Calculated properties

We ran r²SCAN+rVV10 on CsRb(SH)(SeH) in P2/c and found that its volume is 24.9 Å³/atom.
We ran r²SCAN+U on YCuO2 in P63/mmc, hexagonal and found that its D_calc is 4.99 g/cc and its energy relative to competing phases is 16 meV per atom.
We ran HSE06 on RbNbTe2 in P63/mmc, hexagonal and found that its theoretical E_gap is 0.88 eV.
When a Li_{Hg} center in HgI2 in Ibam, orthorhombic is calculated with r²SCAN+rVV10, against HSE06's band edges, the EA − EV is 0.89 eV and the deepest defect energy level (above the VBM or below the CBM, whichever is closer) is 0.89 eV.
We ran r²SCAN+rVV10 on BaInAsTe in P21/c, monoclinic and found that its theoretical E_gap is 0.62 eV.
We ran HSE06 on Ca3HgO2(O2)2 in C2, monoclinic and found that its theoretical Eg (direct) is 3.07 eV and its theoretical E_gap with SO coupling is 3.03 eV.
When In2AlAs3 in Pmn21, orthorhombic is calculated with HSE06, the theoretical E_gap is 0.98 eV.
When the Sr2Al7Ge (001) surface in P4/mmm, tetragonal is calculated with r²SCAN, the specific surface energy is 0.46 J/m2.